DFT results

Crystal  Symmetry  Functional  Remark  Result
CaFeO3  Pnma  r²SCAN  the magnetic order is undecided  net magnetization 0.86 T; absolute value of the spin polarization at EF 2 %; E(lowest non-FM order) − E(FM) 1 meV per magnetic atom
Cs2TlMoF6  Fm-3m  r²SCAN+U  the magnetic order is undecided  net magnetization 0.17 T; E(lowest non-FM order) − E(FM) 0.0 meV per magnetic atom